First-principles data

C4As3PTe2, ultrathin sheet; PBE (remark: doubtful: it includes the strain energy of another functional's geometry); mixing energy relative to isostructural C2As2Te and C2P2Te sheets: -2.538 meV atom⁻¹